Calculated properties

Compound & Symmetry & Functional & Result & expt. \\
\hline
La8Ir2Pt3 & C2/m & r2SCAN & NN La–Ir separation 2.82 Å; NN La–Pt separation 2.91 Å & - \\
Sc2InSe & R3m & r2SCAN & cell volume per atom 22.6 Å^3/atom & - \\
RbAgBaBr4 & P21/m & r²SCAN+rVV10 & me* at 4° from c 0.37 m0; me* along b 0.39 m0; electron mass in a direction 4° away from the perpendicular to the b–c plane 0.46 m0 & - \\
Y2MnPdO6 & P21/c & r²SCAN+U & manganese site moment 2.91 μB; palladium site moment 1.09 μB & - \\
Sr2Cr2O7 & P-1, no. 2 & r²SCAN+U & effective density of states in the valence band at room temperature 4.6e+20 cm⁻³; splitting between the top valence band and the next same-spin band 0.00 eV; energy spacing ΔE between the α- and β-spin valence-band tops 2.09 eV & - \\
BaZnBi2 & I4/mmm, no. 139 & r²SCAN+rVV10 & mean imaginary part of the interband dielectric function from 800 to 2500 nm 7.1 & - \\
C2H8Co3O10S2 & P21/c, no. 14 & HSE06 & calculated bandgap energy 4.45 eV & - \\
CsMo4O4(P3O10)(P2O7)2 & P-1, no. 2 & r²SCAN+U & me* along b 17 m0 & - \\
Zr2TiNiPd3As4 & Pm, no. 6 & r2SCAN & 4d orbital population per Zr atom (occupied states) 3.1; normalized first moment of the occupied Zr 4d projected density of states about EF -2.99 eV; 3d orbital population per Ti atom (occupied states) 2.8; normalized first moment of the occupied Ti 3d projected density of states about EF -2.27 eV; 3d orbital population per Ni atom (occupied states) 8.9; normalized first moment of the occupied Ni 3d projected density of states about EF -2.21 eV & - \\
alpha-As2Te3 & C2/m & r²SCAN+rVV10 & me* along b 0.093 m0; effective mass of electrons at an angle of 17° to the normal of the ab plane 0.30 m0; electron effective mass me* at 17° from a 0.67 m0 & electron mass = 0.36 m_e (300 K) \\
Cr2Mn4Al3C3 & C2/c, no. 15 & r2SCAN & cell volume per atom 11.7 Å^3/atom & - \\
Ti5NiSb3 & P63/mcm & r2SCAN & density of electronic states at εF 0.65 per eV per atom & - \\